amorphous mixed oxide of indium, gallium and zinc in the atomic proportions 4:1:1, In atom (bonded to 6 O at 2.09 to 2.34 Å), melt-quench model no. 4, without defects by LAK on r²SCAN geometries (remark: such values missed their lab check, which had only other elements; a learned potential made the glass) => quadrupole coupling C_Q of ¹¹⁵In -162 MHz
single gas-phase pair of neutral Ne and Sb atoms, lowest electronic state found, head-on collision, vs. center-of-mass energy by scalar-relativistic LDA (remark: not checked against measurements) => distance of closest approach (at 1000 eV) 0.4989 Å, distance of closest approach (at 3000 eV) 0.3303 Å
w-aluminum nitride, Al vacancy paired with a substitutional Be impurity at the Al site, total magnetization (μB): 0 for q = -2, 1 for q = -3 by DD-r²SCAN (remark: the spin is unsure; may be a broken-symmetry spin state; the pair isn't bound at some charges; such barriers missed their lab check, and real ones can be far lower) => Marcus capture barrier (hole capture at charge -3) 1.91 eV
the gas-phase dissociation MoF3 → MoF2 + F by CCSD(T)//ωB97X-D3(BJ) (remark: not checked against measurements) => bond dissociation energy at 0 K 5.42 eV
bare Mo(110) surface, reaction Mo(NtBu)2(NMe2)2 → Mo(NtBu)2(NMe2)* + NMe2* (Mo(NtBu)2(NMe2)2 = bis(tert-butylimido)bis(dimethylamido)molybdenum) at a full inhibitor layer of bis(dimethylamino)dimethylsilane (bound by SiMe2(NMe2)2 → SiC6H17N2* + ½ H2; 2.0 per nm²), 1.54 nm² surface unit cell by rev-vdW-DF2//r²SCAN+rVV10 (remark: not checked against measurements; a product has no bond to the surface, and might desorb; the inhibitors move aside, over an unknown barrier) => reaction energy (from the separated reactants to the adsorbed products) 0.05 eV
hydroxylated (1̄11) facet of m-HfO₂ bearing 2.3 terminal and 2.3 bridging OH groups plus 2.3 adsorbed H₂O per nm², surface Hf atom (bonded to 6 O; 2.1 Å below the surface's top heavy atom; one of 3 alike) by HSE06 ΔSCF on r²SCAN+rVV10 geometries (remark: its lab check passed, but had no case like this; less sure for a transition metal in a compound) => core-level Hf 4f7/2 binding-energy shift (relative to the substrate's own line) 0.30 eV
amorphous Si3N4 with 4.3 NH2 and 4.3 NH per nm², reaction N-H* + PCl3 → N-PCl2* + HCl, 1.16 nm² cell by ωB97M-V//r²SCAN+rVV10 (remark: not checked against measurements; its edge-sharing tetrahedra may be unusually reactive; one patch of a glass that a learned potential made; the adsorbed by-product has given its proton to another atom; the slab has a lower form) => reaction energy (from the separated reactants to the adsorbed products) -2.05 eV, desorption energy of the gaseous product 1.26 eV
amorphous Ga-Zn-O with Ga:Zn = 1:2, Ga atom (bonded to 4 O; 3.12 Å from the defect) at interstitial H (charge +1; as a hydroxyl; nearest metals Ga at 2.4 Å, Zn at 2.5 Å, Zn at 2.5 Å, Zn at 2.6 Å and Zn at 2.8 Å) by LAK on r²SCAN geometries (remark: such values missed their lab check; a learned potential made the glass; includes a lasting rearrangement of the glass) => quadrupole coupling C_Q of ⁷¹Ga 13.1 MHz
SiO2 on Si(110), Si atom (bonded to 4 O at 1.58 to 1.74 Å; 2.3 Å from the defect's centre; 3.3 Å into the amorphous SiO2 from the interface) at interstitial H (charge +1; 4.3 Å into the amorphous SiO2 from the interface) in a stack by r²SCAN ΔSCF on HSE06 geometries (remark: atoms' shifts narrowly missed their lab check; one small model of the interface; the frozen core made Si's shifts 12% too large in test molecules; includes this model's interface dipole) => core-level Si 2p binding-energy shift (relative to the mean line inside the Si without the defect) 5.40 eV
pristine Ru(0001), C atom (bonded to 3 H and O; one of 4 alike) of intact adsorbed Hf(OMe)4, at a coverage of 0.99/nm² by r²SCAN on r²SCAN+rVV10 geometries => Bader charge of C (ground state) 0.55 e, range of the initial-state C 1s shifts over the like atoms (highest less lowest) 0.36 eV
single gas-phase pair of neutral Li and Br atoms, lowest-energy spin-unrestricted solution found by scalar-relativistic r²SCAN => expectation value of S² (0.35 Å apart) 0.00, expectation value of S² (0.4 Å apart) 0.00, expectation value of S² (0.45 Å apart) 0.00, expectation value of S² (0.5 Å apart) 0.00, expectation value of S² (0.6 Å apart) 0.00, expectation value of S² (0.7 Å apart) 0.00
brookite TiO₂ with 1 substitutional Sr_Ti and 1 V_O in 8 formula units, most stable arrangement identified, cell fully relaxed at 0 GPa by r²SCAN+rVV10 (remark: this method missed its lab check; the brookite cell is partly reconstructed; these methods wrongly put other TiO2 phases below rutile; the brookite cell's phonons weren't tested) => energy relative to the rutile phase -55.9 meV per formula unit